Computed values

Crystal & Symmetry & System & Theory & Remark & Result \\
\hline
CrAs & I41md & - & DFT-r2SCAN & - & formation enthalpy -0.2 eV atom⁻¹ \\
RuAg$_4$Cu$_5$ & #156 & - & DFT-PBEsol & - & volume 14 Å³ per atom \\
Ta$_9$Cu & #65 & at 3 GPa & DFT-PBEsol & - & volume 17 Å³ per atom \\
CsLiTeBr$_4$Cl$_2$ & #5 & - & DFT-HSE06 & doubtful & hole effective mass (harmonic mean over directions) 4.519 mₑ \\